Simulation summary

* Ga3AlPSb3 (space group P3m1), (11-20) surface, 4.2 Å film: HSE06 computed direct band gap 2.129 eV
* chalcopyrite AgGaSe2 (space group I-42d), Te substituting for Se, 1 in 16: r2SCAN unit-cell parameter a 6.042 Å, cell length c 11.06 Å, average distance from the dopant site to its 4 nearest neighbors 2.677 Å, volumetric strain based on volume per atom 1.413 %
* B-V2O5 (space group C2/c), N substituting for O (site 1 of 3), 10% N: r2SCAN total magnetization of the cell 1 μB, maximum atom-resolved spin moment 0.727 μB
* BaCuSnSb (space group Cmcm), (001)-oriented surface, 12.0 Å film: HSE06 workfunction 3.50 eV
* TiNb5C2N4 (space group P1): HSE06 DOS near EF (about ±0.4 eV) 0.297 states/eV per atom
* TaPt2 (space group I4/mmm), (001) surface, 16.8 Å film: r2SCAN DOS near EF (about ±0.2 eV) 0.461 states/eV per atom
* La2Pd4InSi3 (space group P-4m2): r2SCAN DOS near EF (about ±0.4 eV) 0.532 states/eV per atom
* Ba3Ni2O6 (space group I4/mmm): PBEsol net magnetic moment μ 0.16 μ_B/atom
* Sc5PtNi4 (space group P4/mmm): r²SCAN+rVV10 average volume per atom 15.9 Å³/atom
* PtIn2 (space group Fm-3m), Mg substituting for In, 1 in 16: r2SCAN unit-cell parameter a 6.395 Å, average distance from the dopant site to its 4 nearest neighbors 2.775 Å, volumetric strain based on volume per atom -0.423 %
* YSc4GaN6 (space group P2/m), neutral nitrogen vacancy (site 3 of 4), 24-atom cell, from the pure elements: PET-OMAD-S+D3(BJ) (machine-learned potential) E_form 4.54 eV
* Ca2IrRh3 (space group R-3m), neutral rhodium antisite on the iridium site, 24-atom cell, from the pure elements: r2SCAN E_form 0.14 eV
* Hf3Fe8Ga (space group Cm), neutral hafnium vacancy (next to 12 Fe, 3 Ga and 1 Hf), 36-atom cell: r2SCAN DOS near EF (about ±0.4 eV) 0.600 states/eV per atom, spin polarisation of the electronic states near the Fermi level -22.12 %, total magnetization of the cell 49.49 μB, maximum atom-resolved spin moment 2.576 μB
* Li2SeI6 (space group R-3), two-dimensional (2D) nanosheet, 3 layers: HISS+SOC computed direct band gap 2.446 eV
* Ga3B15P16O2 (space group Cm), close pair: r2SCAN DOS near EF (about ±0.4 eV) 0.037 states/eV per atom
* Mg3PtGa3Ge2 (space group P-62m): r2SCAN ΔEf -0.39 eV per atom
* CaIn2Bi2 (space group P6_3/mmc), (10-10)-oriented surface, 8.0 Å film: HISS (remark: doubtful: it includes the strain energy of another functional's geometry) surface energy γ 0.72 J/m2
* Zr4GeSi (space group P4/mcc): PBEsol average volume per atom 19.1 Å³/atom
* Ca2Pd4SnGe3 (space group C222), zinc atom occupying a germanium lattice site (4-fold site), 1 in 9: LDA (remark: doubtful: it includes the strain energy of another functional's geometry) substitution energy E_sub -0.07 eV
* K2SrCd2O4 (space group C2/m), (010)-oriented surface, 5.6 Å film: r²SCAN+D3(BJ)-ATM valence band maximum below the vacuum level 3.98 eV
* Fe3S (space group I-4), (100)-oriented surface, 8.9 Å film: PBEsol net magnetic moment μ 1.49 μ_B/atom
* SnGe9 (space group Imm2), neutral germanium vacancy (site 5 of 5), 30-atom cell, Ge-rich: SevenNet-0 (machine-learned potential) E_form 1.12 eV
* layered perovskite Sr2VO4: r²SCAN-L DOS near EF (about ±0.4 eV) 0.284 states/eV per atom, spin polarisation of the electronic states near the Fermi level 88.86 %, maximum atom-resolved spin moment 0.936 μB
* Sn2Si4C3Ge3 (space group P1), neutral silicon antisite on the tin site (next to 1 C), 24-atom cell: r2SCAN DOS near EF (about ±0.4 eV) 0.138 states/eV per atom
* SrRu2GeAs (space group I4mm), neutral Sr interstitial, 25-atom cell: HSE06 DOS near EF (about ±0.4 eV) 0.295 states/eV per atom
* MoOCl3 (space group P2_1/c): r²SCAN+rVV10 unit-cell parameter a 5.642 Å, unit-cell parameter b 13.39 Å, cell length c 6.023 Å
* bcc V: LDA+SOC DOS near EF (about ±0.4 eV) 1.529 states/eV per atom
* Au3Sn2Ge2 (space group C2/m), (001) surface, 12.5 Å film: PBEsol surface energy γ 0.84 J/m2
* AlB3As4 (space group R3m), (11-20) surface, 3.5 Å film: PBEsol valence band maximum below the vacuum level 5.51 eV
* GdNiAl4Ge2 (space group R-3m), tin atom occupying a germanium lattice site, 1 in 8: BEEF-vdW (remark: doubtful: it includes the strain energy of another functional's geometry) substitution energy E_sub 0.85 eV
* Mn2B (space group Fddd): LDA DOS near EF (about ±0.4 eV) 0.977 states/eV per atom
* ScZr2N3, film with its surfaces parallel to the (10-10) planes, about 11 Å thick ({211} on the underlying cubic axes), with O for the outermost N: BEEF-vdW workfunction 3.89 eV